First-principles data

| Formula | Space group | Method | Net moment [μB/atom] |
|---|---|---|---|
| NaZrIrSn | #216 | r²SCAN | 0.00 |
| CoPtO$_4$ | #43 | r²SCAN | 0.17 |
| Eu$_3$Be$_3$AsP$_2$ | #189 | r²SCAN | 2.54 |
| RbLiMgO$_2$ | #12 | r²SCAN | 0.00 |
| orthorhombic NaCo3S5 | No. 63 | r²SCAN | 0.00 |
| NbSeI$_3$ | #15 | r2SCAN+rVV10 | 0.00 |
| Ba$_2$CoSbO$_6$ | #127 | r2SCAN+U | 0.00 |
| Ta$_3$BeB$_5$ | #189 | r²SCAN | 0.00 |
| Ca$_2$Zn$_{15}$Ge$_2$ | #166 | r²SCAN | 0.00 |
| Ar$_2$NaSbF$_6$ | #225 | r²SCAN | 0.00 |
| chromium(II) fluoride | #14 | HSE06+D3 | 0.00 |
| YbMgGa | Pnma | r²SCAN | 0.00 |